Computed values

At the r2SCAN on r2SCAN+rVV10 geometries level, a surface Ta atom (bonded to 10 Ta, and to C and O of the adsorbate; level with the adsorbate-free surface's top heavy atom; one of 4 alike) beside the adsorbed product of the step Ru(dmbd)(CO)3 → Ru(dmbd)(CO)2* + CO* (dmbd = 2,3-dimethylbutadiene) on adsorbate-free Ta (110) facet (θ = 0.81 nm⁻²) (remark: the product may have lower forms) shows an atoms-in-molecules (AIM) charge on Ta in the ground state of 0.34 e, a Bader charge on core-ionised Ta, counting the hole's positive charge of -0.36 e and an initial-state Ta 4f7/2 CLS range over like atoms (max − min) of 0.07 eV.

At the r2SCAN on r2SCAN+rVV10 geometries level, a surface Ta atom (bonded to 5 N, and to 2 N of the adsorbate; 0.5 Å below the adsorbate-free surface's top heavy atom) beside intact adsorbed N2 on bare cubic TaN(100), distorted (coverage 0.65 per nm²) (remark: the thin slab distorts; the surface is metastable, as it has a lower form) shows an atoms-in-molecules (AIM) charge on Ta in the ground state of 1.93 e and a Bader charge on core-ionised Ta, counting the hole's positive charge of 1.47 e.